Simulation summary

When the gas-phase protolysis Ru(EtCp)(dmpd) + HCOOH → Ru(HCOO)(dmpd) + EtCpH (EtCpH: 1-ethylcyclopentadiene, dmpd: 2,4-dimethylpentadienyl) is calculated with transition-state theory with Eckart tunneling on ωB97M-V//ωB97X-D3(BJ) (remark: this method missed its lab check on rates), the base-10 logarithm of the high-pressure-limit probability of reaction per collision at 100 °C is -28.0, the base-10 logarithm of the high-pressure-limit probability of reaction per collision at 200 °C is -23.3, the base-10 logarithm of the high-pressure-limit probability of reaction per collision at 300 °C is -20.2 and the base-10 logarithm of the high-pressure-limit probability of reaction per collision at 400 °C is -18.0.
We ran transition-state theory with Eckart tunneling on ωB97M-V//ωB97X-D3(BJ) on the gas-phase ligand exchange NbCp(CO)4 + AlCl3 → NbCl(CO)4 + AlCpCl2 (remark: not checked against measurements; in ωB97M-V at 300 °C it's limited by the products' separation, so only an upper bound; one step's saddle wasn't found in DFT) and found that its base-10 logarithm of the high-pressure-limit probability of reaction per collision at 100 °C is -21.2, its base-10 logarithm of the high-pressure-limit probability of reaction per collision at 200 °C is -16.5, its base-10 logarithm of the high-pressure-limit probability of reaction per collision at 300 °C is -13.5 and its base-10 logarithm of the high-pressure-limit probability of reaction per collision at 400 °C is -11.4.
We ran transition-state theory with Eckart tunneling on ωB97M-V//ωB97X-D3(BJ) on the gas-phase reaction between HfI$_{4}$ and GeH$_{3}$ yielding HfI$_{3}$ and GeH$_{3}$I by abstraction (remark: not checked against measurements; part of the path wasn't followed, so the barrier may be higher; strong spin-orbit coupling is left out) and found that its base-10 logarithm of the high-pressure-limit probability of reaction per collision at 100 °C is -9.7, its base-10 logarithm of the high-pressure-limit probability of reaction per collision at 200 °C is -8.6, its base-10 logarithm of the high-pressure-limit probability of reaction per collision at 300 °C is -7.8 and its base-10 logarithm of the high-pressure-limit probability of reaction per collision at 400 °C is -7.3.
We ran transition-state theory with Eckart tunneling on ωB97M-V//ωB97X-D3(BJ) on the homogeneous gas-phase protolytic reaction between Ga(C$_{2}$H$_{5}$)(OH)$_{2}$ and H$_{2}$O producing Ga(OH)$_{3}$ and C$_{2}$H$_{6}$ (remark: this method missed its lab check on rates) and found that its base-10 logarithm of the high-pressure-limit probability of reaction per collision at 100 °C is -13.8, its base-10 logarithm of the high-pressure-limit probability of reaction per collision at 200 °C is -11.9, its base-10 logarithm of the high-pressure-limit probability of reaction per collision at 300 °C is -10.6 and its base-10 logarithm of the high-pressure-limit probability of reaction per collision at 400 °C is -9.6.
When the gas-phase ligand exchange Rh(acac)(cod) + BCl$_{3}$ → Rh(cod)Cl + BCl$_{2}$OC(CH$_{3}$)(CHC(CH$_{3}$)(O)) (acac: acetylacetonate, cod: 1,5-cyclooctadiene) is calculated with transition-state theory with Eckart tunneling on ωB97M-V//ωB97X-D3(BJ) (remark: not checked against measurements; overstated, as the saddle lies below the reactants), the base-10 logarithm of the high-pressure-limit probability of reaction per collision at 100 °C is -3.9, the base-10 logarithm of the high-pressure-limit probability of reaction per collision at 200 °C is -4.3, the base-10 logarithm of the high-pressure-limit probability of reaction per collision at 300 °C is -4.6 and the base-10 logarithm of the high-pressure-limit probability of reaction per collision at 400 °C is -4.8.
When the gas-phase abstraction by OH from Ni(tmeda)Cl$_{2}$, giving Ni(CH$_{3}$N(CH$_{2}$)CH$_{2}$CH$_{2}$N(CH$_{3}$)CH$_{3}$)Cl$_{2}$ and H$_{2}$O (tmeda: tetramethylethylenediamine) is calculated with transition-state theory with Eckart tunneling on ωB97M-V//ωB97X-D3(BJ) (ωB97X-V for some structures) (remark: not checked against measurements; spin-contaminated), the base-10 logarithm of the high-pressure-limit probability of reaction per collision at 100 °C is -10.4, the base-10 logarithm of the high-pressure-limit probability of reaction per collision at 200 °C is -9.4, the base-10 logarithm of the high-pressure-limit probability of reaction per collision at 300 °C is -8.7 and the base-10 logarithm of the high-pressure-limit probability of reaction per collision at 400 °C is -8.2.
When vapor-phase GeH$_{4}$ addition to OsO$_{4}$ producing OsO$_{2}$(GeH$_{3}$O)(OH) is calculated with transition-state theory with Eckart tunneling on ωB97M-V//ωB97X-D3(BJ) (remark: not checked against measurements; may be far slower at low pressure), the base-10 logarithm of the high-pressure-limit probability of reaction per collision at 100 °C is -12.6, the base-10 logarithm of the high-pressure-limit probability of reaction per collision at 200 °C is -10.6, the base-10 logarithm of the high-pressure-limit probability of reaction per collision at 300 °C is -9.3 and the base-10 logarithm of the high-pressure-limit probability of reaction per collision at 400 °C is -8.3.
We ran transition-state theory with Eckart tunneling on ωB97M-V//ωB97X-D3(BJ) on the gas-phase reaction HfCpCl3 + Si(OCH3)(OSiH3)3 → Hf(CH3O)Cl3 + Si(OSiH3)3(cyclo[CHCHCHCHCH]) (second reactant: a molecular model of a methoxy group; surface modeled: silica) (remark: not checked against measurements; another of the model's groups binds in the highest saddle, which may lie too low) and found that its base-10 logarithm of the high-pressure-limit probability of reaction per collision at 100 °C is -25.7, its base-10 logarithm of the high-pressure-limit probability of reaction per collision at 200 °C is -22.1, its base-10 logarithm of the high-pressure-limit probability of reaction per collision at 300 °C is -19.7 and its base-10 logarithm of the high-pressure-limit probability of reaction per collision at 400 °C is -18.0.
When the gas-phase reaction HfCp2Cl2 + cyclo[CH2SiH2CH2SiH2] → Hf(CH2SiH2CH2SiH2Cl)Cp2Cl (second reactant: a molecular model of a carbosilane ring of two Si; surface modeled: a low-k organosilicate) is calculated with transition-state theory with Eckart tunneling on ωB97M-V//ωB97X-D3(BJ) (remark: not checked against measurements; another of the model's groups binds in the highest saddle, which may lie too low), the base-10 logarithm of the high-pressure-limit probability of reaction per collision at 100 °C is -25.7, the base-10 logarithm of the high-pressure-limit probability of reaction per collision at 200 °C is -21.7, the base-10 logarithm of the high-pressure-limit probability of reaction per collision at 300 °C is -19.1 and the base-10 logarithm of the high-pressure-limit probability of reaction per collision at 400 °C is -17.3.
When the homogeneous gas reaction in which SiHCl$_{2}$CH$_{2}$CH$_{3}$ and Zn(C$_{2}$H$_{5}$)$_{2}$ swap ligands to yield SiHCl(CH$_{2}$CH$_{3}$)$_{2}$ and Zn(C$_{2}$H$_{5}$)Cl is calculated with transition-state theory with Eckart tunneling on ωB97M-V//ωB97X-D3(BJ) (remark: not checked against measurements), the base-10 logarithm of the high-pressure-limit probability of reaction per collision at 100 °C is -19.1, the base-10 logarithm of the high-pressure-limit probability of reaction per collision at 200 °C is -16.4, the base-10 logarithm of the high-pressure-limit probability of reaction per collision at 300 °C is -14.7 and the base-10 logarithm of the high-pressure-limit probability of reaction per collision at 400 °C is -13.5.
When the homogeneous gas reaction in which SiH$_{2}$F$_{2}$ and BH$_{3}$ swap ligands to yield SiH$_{3}$F and BH$_{2}$F is calculated with transition-state theory with Eckart tunneling on ωB97M-V//ωB97X-D3(BJ) (remark: not checked against measurements), the base-10 logarithm of the high-pressure-limit probability of reaction per collision at 100 °C is -11.0, the base-10 logarithm of the high-pressure-limit probability of reaction per collision at 200 °C is -9.6, the base-10 logarithm of the high-pressure-limit probability of reaction per collision at 300 °C is -8.6 and the base-10 logarithm of the high-pressure-limit probability of reaction per collision at 400 °C is -7.9.
When the gas-phase protolysis SiCl(CH3)3 + CH3C(O)OH → SiCl(CH3)2(OC(CH3)(O)) + CH4 is calculated with transition-state theory with Eckart tunneling on ωB97M-V//ωB97X-D3(BJ) (remark: this method missed its lab check on rates), the base-10 logarithm of the high-pressure-limit probability of reaction per collision at 100 °C is -26.2, the base-10 logarithm of the high-pressure-limit probability of reaction per collision at 200 °C is -22.0, the base-10 logarithm of the high-pressure-limit probability of reaction per collision at 300 °C is -19.3 and the base-10 logarithm of the high-pressure-limit probability of reaction per collision at 400 °C is -17.4.